Calculated properties

Crystal & Space group & Case & Method & Computed minimum direct energy gap [eV] \\
\hline
rock-salt MgS & #225 & pressure: 2.5 GPa & GW (G0W0@PBE) & 5.308 \\
Bi2In2SeTe5 & - & sheet & HSE06 & 1.176 \\